Computed values

Ca1 O3 Pb1 (space group Pnma, no. 62), (0 0 1) slab, 11.3 Å film by PBEsol → E_vac − E_CBM 5.31 eV
Al1 As1 S1 Zn1 (space group R3m, no. 160), (11-20) slab, 3.9 Å film by HSE06 → E_vac − E_CBM 2.94 eV
YCuO3 (space group Pbcm), (010) surface, 6.1 Å film by SCAN+rVV10 → E_vac − E_CBM 4.93 eV
Hg2ZnSTe2 (space group P3m1), (11-20) surface, 4.4 Å film by r2SCAN → E_vac − E_CBM 3.70 eV
Cd1 Hg3 Se2 Te2 (space group R3m, no. 160), (11-20) slab, 4.5 Å film by r2SCAN → E_vac − E_CBM 3.80 eV
TiSiC2 (space group P3m1), (11-20) surface, 9.7 Å film by LDA → E_vac − E_CBM 3.61 eV
Cs2 I4 Mg1 (space group I4/mmm, no. 139), (1 0 0) slab, 11.6 Å film by r2SCAN → E_vac − E_CBM 2.24 eV
F6 Hf1 Mn1 (space group R-3, no. 148), (10-10) slab, 6.7 Å film by HSE06 → E_vac − E_CBM 2.97 eV
YScIn2N4 (space group P4mm), (110) surface, 7.0 Å film by HSE06 → E_vac − E_CBM 2.70 eV
LiInSi2O6 clinopyroxene, (0 0 1) slab, 5.1 Å film by r2SCAN+D3(BJ) → E_vac − E_CBM 4.28 eV
Be1 Hg3 S4 (space group I-42m, no. 121), (1 0 0) slab, 8.4 Å film by r2SCAN → E_vac − E_CBM 5.30 eV
Ba2 Cu1 O8 P2, film, in (001) orientation,, about 13 Å thick, with S for the outermost O by HSE06 → E_vac − E_CBM 5.81 eV
Ba1 O8 Sr1 W2 (space group I-4m2, no. 119), (1 0 0) slab, 3.9 Å film by HISS+SOC → E_vac − E_CBM 1.96 eV
vacancy-ordered double perovskite Rb2PdBr6 (space group Fm-3m, no. 225), (1 1 0) slab, 14.6 Å film by HSE06 → E_vac − E_CBM 5.51 eV
Mg1 O6 Si2 Zn1 (space group C2/c, no. 15), (0 0 1) slab, 9.9 Å film by HSE06 → E_vac − E_CBM 3.36 eV
HgPb2Br4 (space group C2/m), (001) surface, 7.2 Å film by HSE06 → E_vac − E_CBM 4.46 eV